Calculations on tetragonal Y3AlN4 in #139 (Immm-ordered, unlike-pair fraction 50%) with PBEsol yield a V/N of 13.4 Å3/atom.
With PET-OMat-S (machine-learned potential), we obtain for orthorhombic MnCoPdNi in #47 (biaxially strained by -2% in the (100) plane) a V/N of 12.3 Å3/atom.